Calculated properties

Crystal, Space group, System, Method, Remark, Result
Y6CN2O3, C2/m, -, DFT (r2SCAN), -, density of states within about 0.4 eV of the Fermi level 0.197 states/eV per atom; highest zone-centre vibration of the computed cell 534.6 cm⁻¹; energy of mixing from Y2NO and Y2CO in the R-3m structure -31.94 meV/atom
ScIn3AlN5, R3m, +1% uniaxial strain along [1-100], SevenNet-l3i5 (machine-learned potential), -, lowest optical phonon at the zone centre (negative if imaginary) 53.29 cm⁻¹
InGa3AlP5, R3m, -, DFT (r2SCAN), -, hole mass (harmonic mean over directions) 0.316 m_e
B2PAs, I-42d, "-4.5% uniaxial deformation along [110], cell otherwise fixed", DFT (r2SCAN), doubtful, mean electronic relative permittivity 9.113; long-wavelength refractive index (mean over directions) 3.019
FeInBr6, P-1, -, PBEsol+U, -, net magnetic moment 0.00 μB per atom
AgYTe2, P-3m1, -, DFT-PBEsol, doubtful: the gap is so narrow that the bands may be inverted, mean electron effective mass 0.33 electron masses
PdPt2Cr, P4/mmm, -, MACE-MPA-0 (machine-learned potential), without LO-TO splitting, highest zone-center phonon frequency 203 cm⁻¹
AlLa2SrN, P4/mmm, -, hybrid DFT (HSE06), -, lowest optical phonon at the zone centre (negative if imaginary) 30.41 cm⁻¹
SnIr3Ti3Li3Si2, Imm2, (100)-plane biaxial strain: +1.5%, DFT (r2SCAN), without LO-TO splitting, highest zone-center phonon frequency 479 cm⁻¹
ZnAgYLa, F-43m, -, DFT-PBEsol, -, volume 24.3 Å³ per atom
Ag2MgSiTe4, I-4, -, HISS, doubtful, mean electron effective mass 0.17 electron masses
LiThNSe, R-3m, +6.75% shear strain between [11-20] and [1-100], PBE0-1/3, -, lowest optical phonon at the zone centre (negative if imaginary) 84.74 cm⁻¹
AlBAs2, P-4m2, -, GW (G0W0@PBE), -, calculated band gap 1.23 eV
PbGe2Br6, C2/m, -, r²SCAN+rVV10, without LO-TO splitting, highest zone-center phonon frequency 179 cm⁻¹
CsCdZn3As3, Pmm2, -, PET-OMAD-S (machine-learned potential), -, volume 23.6 Å³ per atom
PbIr2Ge, P-6m2, -, HISS, -, highest zone-centre vibration of the computed cell 219.4 cm⁻¹; energy of mixing from IrPb and IrGe in the P63/mmc structure 71.87 meV/atom